amorphous phase of In-Ga-Zn-O with 1:2:1 cation stoichiometry, H atom (neighbours In at 2.03 Å (which has 5 O); nearest O at 2.65 and 2.72 Å; H at 0.930 Å) at an O vacancy holding two H (charge +1; as H2; the missing O was bonded to 2 In, 1 Ga and 1 Zn; nearest metals Zn at 2.3 Å, In at 2.3 Å, In at 2.5 Å, Ga at 2.5 Å and In at 3.3 Å) | LAK on r²SCAN geometries (remark: a learned potential made the glass; this form is never the stable one in HSE06) | s-channel spin population in the atom's projector augmented-wave sphere: 0.060 electrons